Q: What does r²SCAN give for an O atom (neighbours Ga at 1.87 Å (which has 4 O), Zn at 1.98 Å (4 O), In at 2.14 Å (5 O), Ga at 2.20 Å (5 O); 2.88 Å from the defect) at an O vacancy with one H 2.5 Å away (charge 0; as H on metal; the missing O was bonded to 3 In; the metals nearest to the vacant site are In at 2.1 Å, In at 2.1 Å, In at 2.2 Å, Zn at 2.9 Å and Ga at 3.5 Å) in a-InGaZnO4 model prepared by cooling at 3 K/ps (remark: a learned potential made the glass; it may ionize in a larger cell; this form is never the stable one in HSE06)?
A: The s-orbital spin population in the atom's PAW sphere is 0.004 electrons and the p-orbital spin population in the atom's PAW sphere is 0.028 electrons.

Task: estimate the r²SCAN result for Mg replacing Si at the (011) twin boundary in NiSi with the MnP structure (substituting for Si 0.9 Å from the boundary plane, one solute atom per 0.66 nm²) (remark: not checked against measurements).
Answer: segregation energy relative to a substitutional site in bulk NiSi (negative = favorable segregation) 0.09 eV

Task: estimate the rev-vdW-DF2//r²SCAN+rVV10 result for the reaction H2(g) + CH3* → H* + CH4(g) (exchange with a surface group; the molecule's H atom bonds to the surface group's C atom, and the rest of the molecule stays on the surface) at a surface Ga atom on otherwise clean GaP(110) (a neighbouring P bears H, 1.25 nm² cell) (remark: not checked against measurements).
Answer: E_rxn (non-interacting reactants to non-interacting products) 0.00 eV, reaction energy ΔEr before product desorption, referenced to the separated reactants -0.18 eV and volatile by-product desorption energy 0.18 eV

Q: What does r²SCAN with a full core hole give for an O atom (neighbours Zn at 1.99 Å (which has 4 O), Zn at 2.02 Å (4 O), Zn at 2.02 Å (4 O), In at 2.21 Å (5 O); 2.44 Å from the defect) at an O vacancy (charge +2; the missing O was bonded to 2 In and 2 Zn; nearest metals Zn at 2.0 Å, In at 2.4 Å, Zn at 2.6 Å, In at 2.9 Å and Zn at 3.3 Å) in amorphous In-Zn oxide (In:Zn = 1:5) (1 eV broadening, energy scale calibrated to ZnO's measured peak) (remark: such values missed their lab check; a learned potential made the glass)?
A: The E_onset (O K-edge, σ = 0.25 Mb) is 531.15 eV, the E_centroid (O K-edge XAS, 528–548 eV) is 538.55 eV, the position of the 1st of 4 absorption peaks at the O K edge is 532.1 eV, the position of the 2nd of 4 oxygen K-edge absorption peaks is 534.7 eV, the O K-edge XANES peak position (peak 3 of 4) is 539.2 eV and the energy position of peak 4 of 4 in the O K-edge X-ray absorption near-edge structure is 546.5 eV.

Task: estimate the DD-PBE0 on HSE06 geometries result for N on O's site next to Na on Zn's site in wurtzite ZnO (P63mc) (charge +2, spin 1, about C1 symmetry, nucleus: N with 1 O at 1.25 Å, 2 Zn at 2.08 to 2.10 Å and 1 Na at 2.77 Å, part of the defect and with the most spin).
Answer: a_iso(¹⁴N) 18.4 MHz, ¹⁴N anisotropic hyperfine constant b (A∥ = a + 2b) -16.7 MHz, ¹⁴N quadrupole coupling constant e²qQ/h 1.92 MHz and integrated spin magnetization in the atom's Voronoi volume 1.157 electrons

Q: What does rev-vdW-DF2 give for an ordered monolayer of the phosphonic acid C18H39O3P (R-PO(OH)2 → RPO3H* + H*, R = octadecyl, H* on a surface anion) on bare hexagonal La2O3(0001) (3.74 molecules per nm², 2 per cell) (remark: not checked against measurements; protons moved, so the layer isn't quite the equation's product; includes a rearrangement of the surface)?
A: The reaction energy per molecule relative to the uncoated surface and gas-phase molecules (negative = favorable) is -4.86 eV and the reaction energy per unit area relative to the uncoated surface and gas-phase molecules (negative = favorable) is -18.2 eV/nm².

Task: estimate the result of a mean-field microkinetic model on r²SCAN+rVV10//rev-vdW-DF2 (worse than guessing on published processes) for thermal ALD of IrSi on Si-terminated IrSi(011) (axes b < a < c) from Ir(acac)(CO)2, then SiHCl3, then H2 (doses: 10 Pa for 2 s then 100 Pa for 10 s then 100 Pa for 10 s, with 5 s purges, acac: acetylacetonate) (remark: this model missed its lab check; growth from the precursor alone may be false; the precursor already loosens a ligand as it lands; the model has no sink for the precursor's carbon, so any that stays limits growth; saturation is unsure, as dense layers rebuild the surface; self-limited growth, off the film's composition, with solid SiO2 favoured).
Answer: net GPC (Si, 300 °C) 0.63 atoms/nm²

Q: What does HSE06-D3(BJ)//r²SCAN+rVV10 give for the etch step (*Si)(*SiH)SiF2 + H2O2(g) → (*SiH)SiF2(OH) + *Si(OH) (H2O2 breaking the Si-Si back bond; once the site has reacted with 1 HF) on (110)-oriented silicon in which every top surface atom carries one H atom (1.25 nm² cell) (remark: not checked against measurements)?
A: The E_ads = E(surface + reactant) − E(surface) − E(reactant) is -0.28 eV and the reaction energy from separated reactants to product is -5.65 eV.

Task: estimate the PBEsol on r²SCAN geometries result for K on Al's site in ScAl (Pm-3m) (remark: not checked against measurements).
Answer: solution energy of K relative to bulk K and bulk Al 4.36 eV

Q: What does LAK with a full core hole on r²SCAN geometries give for an O atom (neighbours Ga at 1.88 Å (which has 4 O), Ga at 1.96 Å (4 O), Zn at 2.15 Å (3 O), In at 2.16 Å (5 O); 2.33 Å from the defect) at an O vacancy (charge 0; the missing O was bonded to 2 In, 1 Ga and 1 Zn; nearest metals Zn at 1.7 Å, Ga at 2.0 Å, In at 2.4 Å, In at 2.6 Å and Ga at 3.2 Å) in amorphous phase of In-Ga-Zn-O with 4:1:1 cation stoichiometry (remark: such values missed their lab check; a learned potential made the glass)?
A: The E_onset(with defect) − E_onset(without defect) for the same atom's O K-edge absorption is -0.37 eV and the defect-induced shift of the same atom's O K-edge absorption centroid is -0.22 eV.

Task: estimate the r²SCAN+rVV10 result for anatase TiO2 co-doped with 1 Nd substituting for Ti and 1 interstitial H per 16 formula units (lowest arrangement found, stress-free, space group Pm, the ideal anatase cell's axes a ≤ b) (remark: this method missed its lab check).
Answer: soft-mode frequency along the a axis 256 1/cm, ω_soft (E ∥ b) 247 1/cm, soft-mode frequency ωs in the c direction 284 1/cm, soft-mode share of the a-axis lattice permittivity 0.16, b-axis soft-mode contribution normalized to the b-axis ionic dielectric constant 0.42 and proportion of the ionic dielectric response along c arising from the soft phonon 0.11

Task: estimate the harmonic transition-state theory on RPBE//rev-vdW-DF2 result for the reaction RhCp(CO)2* + O* → Rh(CO)2* + cyclo[CH(O)CHCHCHCH]* on Rh(100) (remark: the path's real top is probably higher; only an estimate, as no saddle converged).
Answer: common logarithm of the rate constant of the back reaction in s⁻¹ per site, at 300 °C and unit coverages 0.9

Q: What does optB88-vdW//rev-vdW-DF2 give for SiH2I adsorbed on Si-terminated PtSi(011) (axes b < a < c) precovered with 4.4 PF3 per nm² (1.58 nm² cell) (remark: the same calculation in rev-vdW-DF2 missed its lab check on clean surfaces; the surface itself rearranges; the layer rearranges into a higher form than its reference, and a lower one may exist; an adsorbed state may be short-lived; the layer has a lower arrangement that the search missed; the search may have missed a lower arrangement of the layer)?
A: The formation energy referenced to gas-phase SiH4, HI and H2 is -1.61 eV and the adsorption energy difference from the bare surface (positive if weaker) is 0.21 eV.

Q: What does PBEsol on r²SCAN geometries give for Sb diffusing by the vacancy mechanism in scandium trialuminide (Pm-3m, cubic) (on Al's site, paired with a vacancy of Al) (remark: not checked against measurements; activation energies built on it missed their lab check)?
A: The 3D migration barrier is 1.15 eV and the E_saddle,max (solute hops) − E_min (solute–vacancy pair) is 0.99 eV.

Q: What does r²SCAN on r²SCAN+rVV10 geometries give for a surface Ta atom (bonded to 14 Ta, and to N of the adsorbate; 2.2 Å below the adsorbate-free surface's top heavy atom) beside adsorbed atomic N on adsorbate-free Ta (110) facet (coverage 0.81 per nm²)?
A: The ground-state QTAIM charge of Ta is 0.32 e and the atoms-in-molecules (AIM) charge on Ta with the core vacancy present and its charge counted is -0.56 e.

Task: estimate the harmonic transition-state theory on rev-vdW-DF2 result for the reaction Co(iPr-dad)2* → Co(iPr-dad)* + iPr-dad* on Si-terminated CoSi2(111) precovered with 2.0 N(CH3)2 per nm² (1.49 nm² cell, iPr-dad: 1,4-diisopropyl-1,4-diazabutadiene) (remark: this method missed its lab check on clean surfaces' barriers; the barrier may be too high, as the path starts above the reactants' lowest state; DFT didn't follow the whole path; may be too fast, as any rise to the separated fragments isn't counted).
Answer: log10 of the forward rate constant in s⁻¹ at 200 °C -8.6, log10 of the forward rate constant in s⁻¹ at 300 °C -5.5, log10 of the forward rate constant in s⁻¹ at 400 °C -3.3 and log₁₀ of the reaction probability per gas-surface collision at 300 °C, without blocking by the layer -16.2

Task: estimate the HSE06-D3(BJ)//r²SCAN+rVV10 result for the reaction WF6 → WF5* + F* (dissociative adsorption) on clean (110) surface of InP (1.47 nm² cell) (remark: not checked against measurements).
Answer: adsorption energy before reaction, E(adsorbed) − E(separated) -0.86 eV and reaction energy relative to the separated reactants -0.49 eV

Task: estimate the ωB97M-V/SMD//B3LYP-D4 result for the aqueous cleavage of the Si-O bond of SiF3-OH by H2PO4⁻ (3 further explicit waters, etchant at 1 mol/L, associative path) (remark: this method missed its lab check).
Answer: Gibbs free energy of activation ΔG‡ at 25 °C for the greatest climb from the reactants or any previously reached minimum 43.7 kJ/mol, log10 of the per-bond transition state theory rate in s⁻¹ at 25 °C in 1 M etchant 5.1 and log10 k_Eyring (second order, per bond, k in L mol⁻¹ s⁻¹, dilute limit, 25 °C) 8.6

Task: estimate the collision-limit rate theory on ωB97M-V//ωB97X-D3(BJ) result for the gas-phase ligand exchange ScHBr2 + AlH3 → ScH2Br + AlH2Br (remark: not checked against measurements; no saddle was found, and the real rate may be far lower; the pair may be trapped as a complex).
Answer: log10 rate constant (upper bound, cm3 molecule-1 s-1, 100 °C, high-P limit) -17.4, log10 rate constant (upper bound, cm3 molecule-1 s-1, 200 °C, high-P limit) -15.5, log10 rate constant (upper bound, cm3 molecule-1 s-1, 300 °C, high-P limit) -14.2 and log10 rate constant (upper bound, cm3 molecule-1 s-1, 400 °C, high-P limit) -13.3

Q: What does r²SCAN on HSE06 geometries give for Be on B's site next to Si on B's site in h-BN (P63/mmc) (at the measured lattice, charge +1, spin 1/2, about C1 symmetry, nucleus: N with 3 B at 1.42 to 1.45 Å, 2.45 Å from the atom with the most spin) (remark: in a test radical the isotropic part was over 25% off the all-electron value)?
A: The a_iso(¹⁴N) is 2.50 MHz and the ¹⁴N anisotropic hyperfine constant b (A∥ = a + 2b) is 2.34 MHz.

Q: What does r²SCAN+rVV10 give for antipolar orthorhombic ZrO2 (Pbca) with 3.12% of the cations replaced by Sc and 1.56% of the anions by H (stress-free, one quasi-random Zr31ScO63H cell) (remark: not checked against measurements)?
A: The E − E_Pca2_1 is -12.6 meV per formula unit.

Q: What does r²SCAN+rVV10 on rev-vdW-DF2 geometries give for an ordered monolayer of the phosphonic acid C12H27O3P (R-PO(OH)2 → RPO3H* + ½ H2, R = dodecyl) on bare β-Mo2N(001) (3.69 molecules per nm², 2 per cell) (remark: this kind of calculation missed its lab check; r2SCAN+rVV10's magnetism here may be an artefact; such changes were mostly too negative; protons moved, so the layer isn't quite the equation's product)?
A: The coating-induced work function change is -0.99 eV.

Q: What does RPBE ΔSCF on r²SCAN+rVV10 geometries give for a Mo atom (in ClMoO2; bonded to 2 O and Cl, and to 3 Au of the surface) of the adsorbed product of the step MoO2Cl2 → MoO2Cl* + Cl* on bare Au(111) (coverage 0.86 per nm²) (remark: its lab check passed, but had no case like this; the real surface's full reconstruction is left out; its calibration, in a metal, may not carry over; the product may have lower forms; less sure for a transition metal in a compound)?
A: The Mo 3d5/2 core-level binding energy relative to EF (calibrated against one experimental peak) is 229.75 eV.

Q: What does rev-vdW-DF2 with HSE06 band edges give for K on Dy's site in Dy2O3 (Ia-3) (on the 8a site with 6 O neighbours at a mean 2.28 Å, with the pure elements as reservoirs) (remark: the guest's 4f shell is frozen; not checked against measurements)?
A: The formation energy for EF in the middle of the band gap is 6.40 eV and the favoured charge state with the Fermi energy at the middle of the band gap is -2 e.

Task: estimate the r²SCAN result for a Ga atom (with a share of the trapped electrons; neighbours O at 1.91, 1.92 and 1.93 Å; nearest metal Ga at 2.57 Å; 1.44 Å from the defect) at an O vacancy (charge 0; the missing O was bonded to 1 In and 2 Ga; nearest metals Ga at 1.4 Å, Ga at 1.5 Å, In at 3.3 Å, In at 3.4 Å and Ga at 3.5 Å) in amorphous In-Ga-Zn oxide (In:Ga:Zn = 1:2:1) (remark: such values missed their lab check; a learned potential made the glass; includes a lasting rearrangement of the glass).
Answer: gallium-71 quadrupolar coupling C_Q 25.1 MHz and quadrupolar asymmetry parameter ηQ 0.78

Q: What does r²SCAN+rVV10 give for Sn:Hf0.5Zr0.5O2 in the antipolar Pbca phase, 6.25 cation% Sn (clamped to the polar phase's (111) plane at 0% biaxial strain, in its own lowest orientation, one quasi-random Hf15Zr15Sn2O64 cell)?
A: The effective CN of Sn is 6.9, the average bond distance of Sn to its bonded neighbors is 2.132 angstrom, the effective CN of Hf is 6.9, the average bond distance of Hf to its bonded neighbors is 2.138 angstrom, the effective CN of Zr is 6.8 and the average bond distance of Zr to its bonded neighbors is 2.150 angstrom.

Task: estimate the r²SCAN ΔSCF on r²SCAN+rVV10 geometries result for a surface O atom (bonded to 3 In, and to Ga of the adsorbate; 0.4 Å below the adsorbate-free surface's top heavy atom) beside the adsorbed product of the step O-H* + GaEt3 → O-GaEt2* + C2H6 on hydroxylated bixbyite In2O3(111) surface with 3.4 bridging OH groups per nm² (coverage 0.56 per nm²) (remark: its lab check passed, but had no case like this; the product may have lower forms).
Answer: O 1s BE (vs. E_vac of the adsorbate-free surface, one-point calibration to experiment) 534.12 eV, oxygen 1s core-electron binding energy shift (ΔCEBE) from the same level in the substrate 0.25 eV, O 1s XPS shift due to initial-state effects, measured from the substrate's own peak 0.11 eV and final-state term of ΔEB(O 1s) relative to the substrate peak 0.14 eV

Task: estimate the r²SCAN result for interstitial N in TiC (Fm-3m) (most stable site, N takes a site of C and pushes that atom out, N next to 6 Ti, host C displaced off the lattice sites, N taken from N2 gas) (remark: not checked against measurements; the lowest interstitial has a host atom off its site, which may take a high barrier to reach; in the undisturbed crystal it would dissolve less, bind to vacancies much more strongly and perhaps move faster).
Answer: solution energy E_sol excluding zero-point energy 1.13 eV and E_sol (with ZPE) 1.15 eV

Task: estimate the r²SCAN+rVV10 result for one HF molecule in amorphous Si40O70 (SiOₓ, x = 1.75) (at one cell's bottleneck, in a ring of 8 Si and 7 O atoms, centred 2.48 Å from the nearest atom of the undisturbed glass, closest contact H to O 1.66 Å, at the transition state) (remark: the glass is a bond-switching model).
Answer: rigid-host harmonic ω_max of the guest 3630 1/cm, rigid-host harmonic frequency ω of guest mode 2 (in descending order of frequency) 740 1/cm, 3rd highest harmonic frequency of the guest (host atoms fixed) 590 1/cm, 4th highest harmonic vibrational wavenumber of the guest in the rigid glass 240 1/cm and 5th highest harmonic vibrational wavenumber of the guest in the rigid glass 120 1/cm

Q: What does r²SCAN on r²SCAN+rVV10 geometries give for a surface Ga atom (bonded to 3 N, and to O of the adsorbate; 0.1 Å above the adsorbate-free surface's top heavy atom) beside reacted RuO4 (split into O3Ru (on Ga and N) and O (on Ga)) on bare GaN(10-10) (coverage 1.01 per nm²) (remark: other products may be lower; less sure, as electrons probably drifted into a level that the hole pulls down)?
A: The atoms-in-molecules (AIM) charge on Ga with the core vacancy present and its charge counted is 1.91 e.

Q: What does rev-vdW-DF2//r²SCAN+rVV10 give for the reaction O(surface) + 2 HF(g) → 2 F(surface) + H2O(g) on initially clean anatase TiO2(001) after substitution of 7.0 O atoms per nm², each by 2 F (1.28 nm² cell) (remark: not checked against measurements; the starting surface has a lower form)?
A: The mean energy of reaction for building up this coverage from zero is -1.67 eV and the average reaction energy from 5.5 per nm² to this coverage is -1.25 eV.

Q: What does r²SCAN on HSE06 geometries give for an Ir(Sn) center in tetragonal rutile stannic oxide (charge +1, spin 1, about D2h symmetry, nucleus: Sn with 6 O at 2.06 to 2.07 Å, 4.77 Å from the atom with the most spin, mean of 4 alike) (remark: the isotropic part lacks core polarization)?
A: The isotropic ¹¹⁹Sn hyperfine coupling constant A_iso is 2.80 MHz and the anisotropic ¹¹⁹Sn hyperfine coupling constant b (A∥ = a + 2b) is -0.23 MHz.